{"formula": "NiIrSi4", "sg": "P4/mmm, tetragonal", "xc": "PET-OMat-S (machine-learned potential)", "stiffness matrix element C44 [GPa]": 50.47, "ν (Hill average)": 0.382, "longitudinal wave velocity of the polycrystalline aggregate [km/s]": 5.569, "polycrystalline shear wave velocity [km/s]": 2.436, "θD from the mean sound velocity [K]": 336.3}
{"formula": "Mg3Hg2ZnSe6", "sg": "P3m1", "xc": "PET-MAD-S 1.6 (machine-learned potential)", "stiffness matrix element C44 [GPa]": 15.37, "ν (Hill average)": 0.341, "longitudinal wave velocity of the polycrystalline aggregate [km/s]": 3.696, "polycrystalline shear wave velocity [km/s]": 1.816, "θD from the mean sound velocity [K]": 202.7}